Calculated properties

Crystal & Space group & Functional & V/N [Å^3/atom] \\
\hline
trigonal YLuAl₂O₆ & P-3m1 & MACE-MPA-0 (machine-learned potential) & 11.7 \\